Within r²SCAN+U, monoclinic Ca2MnO6W in P21/c (T = 300 K) is found to have a cubic-to-harmonic force ratio in percent at classical thermal displacements of 17, a % of heat-carrying phonon scattering from 4ph processes of 9 and a percentage contribution of tunneling to thermal conductivity of 15.
Within r2SCAN meta-GGA, LaSb5O12 in R-3m (at 300 K) is found to have a cubic-to-harmonic force ratio in percent at classical thermal displacements of 15, a % of heat-carrying phonon scattering from 4ph processes of 3 and a percentage contribution of tunneling to thermal conductivity of 5.